AlN, defect pair of Zn substituting for Al and Ge substituting for Al (Zn(Al)–Ge(Al)), charge +1, spin 1/2, about C1 symmetry, nucleus: Al with 4 N at 1.87 to 1.90 Å, 1.9 Å from the atom with the most spin, the lower in isotropic coupling's size of 2 such | HSE | ²⁷Al quadrupolar coupling constant: 5.05 MHz | asymmetry parameter of the electric-field-gradient (EFG) tensor: 0.46 | Voronoi atomic spin population ρ: -0.003 electrons | PAW-sphere s spin population of the atom: -0.003 electrons | local p-channel spin population (PAW-sphere projection): -0.004 electrons | N_d↑ − N_d↓ in the atom's PAW sphere: 0.003 electrons